Q: What does DFT (PBEsol) give for intermetallic MoRuNi₂ (space group I4̄m2) (remark: without LO-TO splitting)?
A: The maximum zone-center phonon frequency (no LO-TO splitting) is 234 cm⁻¹.

Task: estimate the DFT (PBEsol) result for Hf₂AlC MAX phase (space group P6₃/mmc) (remark: without LO-TO splitting).
Answer: maximum zone-center phonon frequency (no LO-TO splitting) 613 cm⁻¹